Calculations on rhombohedral Sc$_8$Ge$_4$TeSe$_3$ in R$\bar{3}$m, no. 166 (same cell size and shape as Sc$_8$Si$_4$TeSe$_3$) with r²SCAN yield a density of states N(E) averaged over approximately E$_F$ ± 0.4 eV of 0.189 states/eV per atom, a polycrystalline Poisson's ratio ν (Hill average) of 0.244, a polycrystalline P-wave velocity of 5.446 km s⁻¹, a transverse wave speed c$_T$ in a polycrystalline solid of 3.167 km s⁻¹ and an elastic Debye temperature θ$_D$ of 377.3 K.

With LDA, we obtain for Hf3Au5 in P4/mmm a density of states N(E) averaged over approximately E$_F$ ± 0.2 eV of 0.543 states/eV per atom.

Calculations on tetragonal Co-Pt-Sn compound CoPt$_6$Sn in P4/mmm, no. 123 (+2% (001) biaxial strain, out-of-plane dimension fixed) with r²SCAN yield a net magnetization of 0.48 μB per atom.

With WC, we obtain for cubic TaO$_2$ (tantalum dioxide) in Fm$\bar{3}$m, no. 225 a density of states N(E) averaged over approximately E$_F$ ± 0.2 eV of 1.422 states/eV per atom and a mean Fermi velocity ⟨v$_F$⟩ of 1.846 10⁵ m/s.